NiSi (Pnma), Au migration by the vacancy mechanism, on Si's site, paired with a vacancy of Si, axes b < a < c | optB86b-vdW on r²SCAN geometries (remark: not checked against measurements; activation energies built on it missed their lab check) | migration energy along [010] 1.31 eV | upper bound on the 3D migration barrier 1.52 eV | maximum saddle-point energy of the dopant-moving jumps, with the lowest dopant–vacancy pair as zero 0.36 eV
sapphire (Al2O3), F hopping between interstitial positions, path: the lowest for long-range travel, charge -1 | DFT (r2SCAN) (remark: not checked against measurements) | Em 2.39 eV | volume of migration, defined as +∂Em/∂p 3.2 Å³ | slope of migration energy vs. tensile biaxial strain in the (001) plane -43 meV/% | lower limit over orientations of the slope of hopping barrier versus tensile strain, uniaxial loading along [100] -16 meV/% | maximum strain derivative of the migration barrier over orientations, uniaxial stress along [100] (tensile strain positive) -15 meV/%
hexagonal La2O3 (P-3m1), Ti migration by the vacancy mechanism, path: the lowest for long-range travel within one plane, on La's site, paired with a vacancy of La, charge -2 | hybrid DFT (HSE06) (remark: not checked against measurements) | Em 1.94 eV | volume of migration, defined as +∂Em/∂p 16.9 Å³ | slope of migration energy vs. tensile biaxial strain in the (001) plane -134 meV/% | lower limit over orientations of the slope of hopping barrier versus tensile strain, uniaxial loading along [100] -122 meV/% | maximum strain derivative of the migration barrier over orientations, uniaxial stress along [100] (tensile strain positive) 152 meV/%
diffusion of the pair of substitutional Ge and a vacancy on Si sites in bulk diamond-cubic Si, charge 0 | DFT (PBEsol) (remark: not checked against measurements) | migration energy barrier 0.34 eV